DFT-PBEsol run on Mn3B4 (space group Immm, No. 71), (100) face, 5.8-Å-thick slab finished: ⟨dNN⟩ = 1.883 Å, distance between the top and bottom atomic planes of the slab = 4.553 Å, shortest nearest-neighbor distance = 1.696 Å
DFT-r2SCAN run on La3IrPt2 (space group C2/m, No. 12), (100) face, 13.7-Å-thick slab finished: ⟨dNN⟩ = 2.867 Å, distance between the top and bottom atomic planes of the slab = 12.10 Å, shortest nearest-neighbor distance = 2.811 Å
DFT-PBEsol run on VCo8 (space group I4/mmm, No. 139), (110) face, 10.4-Å-thick slab (remark: doubtful) finished: ⟨dNN⟩ = 2.400 Å, distance between the top and bottom atomic planes of the slab = 8.628 Å, shortest nearest-neighbor distance = 2.377 Å
DFT-r2SCAN run on LaPd2SbP (space group P4/nmm, No. 129), (100) face, 6.7-Å-thick slab finished: ⟨dNN⟩ = 2.614 Å, distance between the top and bottom atomic planes of the slab = 4.865 Å, shortest nearest-neighbor distance = 2.306 Å
DFT-PBEsol run on RuIr8, film with its surfaces parallel to the (110) planes, parent-cubic {100} orientation, thickness of about 12 Å, with replacement of the outermost iridium by nickel finished: ⟨dNN⟩ = 2.549 Å, separation of the outermost nuclei along the surface normal = 8.943 Å, distance from a substituted site to the nearest host atom in the film = 2.483 Å
DFT-r2SCAN run on Sc2RuNi (space group P4/mmm, No. 123), (110) face, 6.7-Å-thick slab finished: ⟨dNN⟩ = 2.674 Å, distance between the top and bottom atomic planes of the slab = 4.533 Å, shortest nearest-neighbor distance = 2.593 Å
DFT-PBEsol run on LiFePb2O6, film with its surfaces parallel to the (010) planes, ≈8-Å-thick layer with the outermost Pb substituted by Zr, indices in the ordered crystal's lattice basis finished: ⟨dNN⟩ = 1.887 Å, separation of the outermost nuclei along the surface normal = 6.563 Å, distance from a substituted site to the nearest host atom in the film = 1.945 Å
DFT-HSE06 run on Fr5AuBr4 (space group I4/mmm, No. 139), (100) face, 10.3-Å-thick slab finished: ⟨dNN⟩ = 3.615 Å, distance between the top and bottom atomic planes of the slab = 7.902 Å, shortest nearest-neighbor distance = 3.601 Å
DFT-r2SCAN run on V2MoB4 (space group Immm, No. 71), (100) face, 7.5-Å-thick slab finished: ⟨dNN⟩ = 1.966 Å, distance between the top and bottom atomic planes of the slab = 6.067 Å, shortest nearest-neighbor distance = 1.743 Å
DFT-r2SCAN run on Ta3NbV (space group C2/m), (010) surface, 6.8 Å film finished: ⟨dNN⟩ = 2.685 Å, distance between the top and bottom atomic planes of the slab = 4.617 Å, shortest nearest-neighbor distance = 2.493 Å
DFT-HSE06 run on LuNbO4 (space group C2/m), (110) surface, 11.3 Å film finished: ⟨dNN⟩ = 1.927 Å, distance between the top and bottom atomic planes of the slab = 10.35 Å, shortest nearest-neighbor distance = 1.802 Å
DFT-r2SCAN run on Hf5MnFe4 (space group P4/mmm, No. 123), (110) face, 4.4-Å-thick slab finished: ⟨dNN⟩ = 2.558 Å, distance between the top and bottom atomic planes of the slab = 2.548 Å, shortest nearest-neighbor distance = 2.546 Å